First-principles data

HSE06 predicts that the (101) surface plane of Mg₄AgGa₅ in P4/mmm, #123 (11.9 Å film) (remark: doubtful: it includes the strain energy of another functional's geometry) has a surface energy σ of 0.74 J/m².
PBEsol gives the (001) surface plane of AuCu₃In in Imma, #74 (19.1 Å film) a WF of 4.41 eV.
r²SCAN predicts that Ti₆Co₅Cu in Immm, #71 (remark: without LO-TO splitting) has a highest phonon wavenumber at q = 0 (without LO–TO splitting) of 314 cm⁻¹.
HSE06 predicts that the (010) surface plane of TlSbO₄ in Cmmm, #65 (10.8 Å film) has a calculated direct gap E_g,dir of 1.702 eV.